Task: estimate the r2SCAN meta-GGA result for In₇RuSb₈ [P4̄m2, no. 115] (far pair).
Answer: closest separation of the Ru atom pair 6.379 angstrom